Calculated properties

| Formula | Symmetry | Case | Theory | Remark | Atomic volume [Å³ per atom] |
|---|---|---|---|---|---|
| VAu4 | I4/m | - | DFT-r2SCAN | not the ground state | 16.9 |
| YHBr2 | P6_3/mmc | +1.2% (0001) biaxial strain | HSE06+D3 | - | 23.0 |
| NbCo4Al | F-43m | [001] axis strained uniaxially by -1.5% | MACE-MPA-0 (machine-learned potential) | - | 12.1 |
| AlBiO3 | C2/m | +2% (001) biaxial strain | DFT-r2SCAN | - | 12.4 |